First-principles data

MS2 predicts that WAl5 (P6_322, #182) (remark: doubtful: it includes the strain energy of another functional's geometry) has a formation energy from the elements of -0.2 eV/atom.
MACE-MPA-0 (machine-learned potential) gives TiIr (Cmcm, #63) a formation energy from the elements of -0.9 eV/atom.
r2SCAN predicts that CoCuIn3 (P3m1, #156) has a formation energy from the elements of 0.0 eV/atom.
WC predicts that Sc2RuNi (Fm-3m) has a formation energy from the elements of -0.6 eV/atom.
LDA gives CuGa3As2Se2 (P-4m2) a formation energy from the elements of -0.4 eV/atom.
HSE06 gives Rb2AlH5 (P4/mmm) a formation energy from the elements of -0.3 eV/atom.
r2SCAN+rVV10 predicts that SrPdH4 (Immm, #71) has a formation energy from the elements of -0.5 eV/atom.
MS-PBEl gives cubic perovskite cesium calcium chloride (Pm-3m, #221) a formation energy from the elements of -2.3 eV/atom.
PBEsol predicts that In4SbPBi2 (I-4, #82) has a formation energy from the elements of 0.0 eV/atom.
r2SCAN gives Hf2Ti3Mn (R-3m) a formation energy from the elements of 0.0 eV/atom.
HSE06 predicts that KAuO (I4/mmm, #139) has a formation energy from the elements of -0.8 eV/atom.
PBEsol gives Ba2GaO3Cl (P4/nmm, #129) a formation energy from the elements of -2.5 eV/atom.
r2SCAN gives Ti5Pt3 (Im-3m, #229) a formation energy from the elements of -0.8 eV/atom.
rev-vdW-DF2 gives Hf3Pt3Ge2C (I-4m2) a formation energy from the elements of -0.5 eV/atom.
LDA predicts that HgSnAsSb (R3m) has a formation energy from the elements of 0.0 eV/atom.
HSE06 predicts that LuGaO3 (Imma) has a formation energy from the elements of -2.8 eV/atom.